Simulation summary

| Crystal | Symmetry | Case | Functional | Remark | Result |
|---|---|---|---|---|---|
| amorphous In-Ga oxide (In:Ga = 1:1) | - | In atom (bonded to 6 O at 2.05 to 2.25 Å), defect-free, quenched sample 1 | HSE06 on r2SCAN geometries | such values missed their lab check, which had only other elements; a learned potential made the glass | ¹¹⁵In NMR quadrupolar coupling parameter C_Q -266 MHz |
| gaseous Hf(OSiH3)(CH3O)(MeCp)2 | - | - | ωB97X-D3(BJ) | - | permanent dipole moment 2.32 D |
| gas-phase dissociation ZnEtCl → ZnCl + C2H5 | - | - | B2GP-PLYP-D3(BJ)//ωB97X-D3(BJ) | not checked against measurements | bond dissociation energy at 0 K 2.89 eV |
| wurtzite-structure GaN containing 16.7 at.% magnesium and 16.7 at.% zirconium relative to total cations | - | cell and ions relaxed to zero stress, one Ga₃₂Mg₈Zr₈N₄₈ SQS cell, single ferroelectric domain | r2SCAN+rVV10 | this method missed its lab check | piezoelectric modulus d33 11.4 pm/V; piezoelectric modulus d31 -4.3 pm/V; piezoelectric modulus d15 -3.8 pm/V; effective d33,f of a film clamped by its substrate, along c 7.48 pm/V |
| NH₂/TiSi(210) adsorption system (Si-terminated surface, crystal axes chosen so that b < c < a) | - | - | RPBE//rev-vdW-DF2 | the same calculation in rev-vdW-DF2 missed its lab check | E_f (vs. NH₃(g), H₂(g)) -0.27 eV |
| H diffusion along the Σ9 (114)[1-10] symmetric tilt grain boundary in bcc Mo | - | - | PBEsol | the same calculation in r2SCAN missed its lab check | activation energy for diffusion along [11̄0] (including any defect formation energy) 0.31 eV; activation energy for diffusion along [221̄] (including any defect formation energy) 1.05 eV; minimum activation energy over directions, referenced to bulk diffusion 0.15 eV; activation energy in the easiest direction minus the bulk value, plus the segregation energy -0.82 eV |
| reduced-density amorphous InGaZnO₄ (ρ = 5.24 g cm⁻³) | - | O atom (bonded to 2 In and 2 Zn at 2.02 to 2.23 Å), quenched sample no. 4, free of defects | LAK on r2SCAN geometries | such values missed their lab check; a learned potential made the glass | ¹⁷O C_Q 1.48 MHz |
| monoclinic ZrO₂ | - | complex formed by F in an interstitial position and a Si dopant on a Zr site, ground-state configuration in each charge state | DD-r2SCAN | not checked against measurements | lowest principal value of the elastic dipole tensor for q = -1, E_F = E_VBM (positive = expansive) 13.8 eV; P_2 (principal elastic dipole components ordered P_1 ≤ P_2 ≤ P_3, positive = expansive), q = -1, E_F = E_VBM 20.5 eV; largest principal elastic dipole component, q = -1, Fermi level referenced to and set at the VBM (positive sign for lattice dilation) 21.2 eV |
| hydroxylated monoclinic HfO₂(1̄11) surface (2.3 terminal OH/nm², 2.3 bridging OH/nm²) | - | surface O atom (bonded to 2 H and Hf; donating an H bond to O; 0.4 Å above the adsorbate-free surface's top heavy atom) beside reacted CF3COOH (split into C2F3O2 (on Hf) and H (on O)), θ = 0.76 nm⁻² | HSE06 ΔSCF on r2SCAN+rVV10 geometries | its lab check passed, but had no case like this; other products may be lower | O 1s core-electron binding energy (CEBE) from the adsorbate-free substrate's vacuum level on a scale anchored to one measured line 538.43 eV; XPS chemical shift of O 1s from the substrate component 3.24 eV |
| slab model of the tetragonal Hf₀.₅Zr₀.₅O₂ (101) surface (P42/nmc, free-standing, 5 cation layers) | - | 3.6 × 3.6 × 5.2 Å cell setting, Hf/Zr ordered in alternate layers, 4 excess O bound as peroxide per 45 Å² of each surface | one-shot HSE06 on r2SCAN+rVV10 orbitals and geometries | not checked against measurements; it may have no barrier to the lower form; only metastable; the k-mesh can miss a band edge | IP (surface with the higher vacuum level) 8.55 eV; surface ionization potential on the side where the vacuum level lies lower 8.09 eV; higher-vacuum-level-side electron affinity 4.03 eV; electron affinity of the surface with the lower vacuum level 3.57 eV; theoretical band-gap energy (counting any surface states) 4.52 eV |
| Ag | Fm3̄m | unsupported (100) film with a thickness of 3.08 nm, made, 15-layer slab at 300 K, current in the [001] direction | PBEsol on rescaled r2SCAN geometries | not checked against measurements | ballistic conductance per unit width at E − E_F = -0.2 eV 32.4 G₀/nm; ballistic conductance per unit width at E − E_F = -0.1 eV 32.8 G₀/nm; ballistic conductance per unit width at E − E_F = +0.1 eV 33.6 G₀/nm; ballistic conductance per unit width at E − E_F = +0.2 eV 33.9 G₀/nm |
| *CH₂C → *CHC + *H on Ir(111) predosed with oxygen to 7.8 atoms nm⁻² | - | in-plane cell area 1.03 nm² | harmonic transition-state theory on optB88-vdW//rev-vdW-DF2 | the same calculation in rev-vdW-DF2 missed its lab check on clean surfaces' barriers | 200 °C forward rate constant, log10(k/s⁻¹) -5.9; 300 °C forward rate constant, log10(k/s⁻¹) -2.4; 400 °C forward rate constant, log10(k/s⁻¹) 0.0; log10 of the reverse rate coefficient in s⁻¹ per surface site at 300 °C, for unit coverages of the reacting species 7.7 |
| O vacancy with added NH near the interface of amorphous Al2O3 on bixbyite In2O3(001) | - | 0.1 Å deep in a-Al₂O₃, measured from interface 1 | HSE06 | one site in one model; a nearby site is lower; a lower state of another sort isn't counted; a lower structure may be missing; not checked against measurements | passivation reaction energy (negative if exothermic) exchanging atoms with N2 molecules and H2 molecules (Fermi level at mid-gap of bixbyite In2O3) 2.11 eV; passivation reaction energy (negative if exothermic) from NH3, releasing H2 (Fermi level at mid-gap of bixbyite In2O3) 3.22 eV |
| amorphous Al₂O₃ surface with an OH density of 7.2 nm⁻² | - | reaction WF6 → WF5* + F* at a full inhibitor layer of acetic acid (bound by AcOH + OH* → C2H3O2* + H2O; 5.4 per nm²), less one molecule per cell,, A = 1.11 nm² per cell | ωB97M-V//r2SCAN+rVV10 | not checked against measurements; a product has no bond to the surface, and might desorb; a surface atom is drawn up, over an unknown barrier; one patch of a glass that a learned potential made; the reference layer relaxed to a lower form; the slab has a lower form | reaction energy from the separated reactants to the adsorbed products -0.27 eV |
| Ga- and Ta-codoped o-Hf₀.₅Zr₀.₅O₂ (Pca2₁), Ga at 12.5% and Ta at 12.5% of the cation sublattice | - | all stresses relaxed to zero, one SQS model Hf₁₂Zr₁₂Ga₄Ta₄O₆₄, homogeneous (not domain-wall) switching with polar and spacer layers swapped | PBEsol | the same calculation in r2SCAN+rVV10 missed its lab check; another path to the same state is lower; real films switch at far lower fields | intrinsic E_c from the steepest slope of the path (forward) 7.3 MV/cm; ideal coercive field from the steepest point of the switching energy profile, backward 6.1 MV/cm |
| (001)-oriented m-ZrO₂ (P21/c) between two ruthenium (0001) electrodes shorted to each other | - | 8 cation planes thick, clamped to the polar phase's lattice, twofold axis a along the polar phase's long axis, hcp Ru strained to fit the film, abrupt single-domain model, planes counted from an interface, mean of both sides | r2SCAN+rVV10 | not checked against measurements; the electrode is strained by up to 5.5% | layer-averaged cation Bader charge (cation layer 1) 2.49 e; layer-averaged cation Bader charge (cation layer 2) 2.67 e; layer-averaged cation Bader charge (cation layer 3) 2.67 e; layer-averaged cation Bader charge (cation layer 4) 2.67 e |